First-principles data

crystal & space group & system & method & remark & result \\
\hline
monoclinic ZrO₂ & #14 & Ta_{Zr}-Hᵢ pair, charge +1, spin 1/2, about C1 symmetry, nucleus: Zr with 7 O at 2.05 to 2.28 Å, 3.43 Å from the atom with the most spin & HSE06 & not checked against measurements; this charge is never the stable one & CQ(⁹¹Zr) -25.4 MHz; quadrupole asymmetry parameter 0.11 \\
HfZrO4 & Pc & Mg on Hf's site next to Ta on Hf's site, polar orthorhombic phase, Hf and Zr in alternate (001) planes, charge 0, spin 1/2, about C1 symmetry, nucleus: Zr with 7 O at 2.02 to 2.28 Å, 2.28 Å from the atom with the most spin & HSE06 & - & CQ(⁹¹Zr) -35.8 MHz; quadrupole asymmetry parameter 0.25; Voronoi atomic spin population ρ -0.010 electrons; PAW-sphere s spin population of the atom -0.002 electrons; integrated d spin density inside the atomic PAW sphere -0.008 electrons \\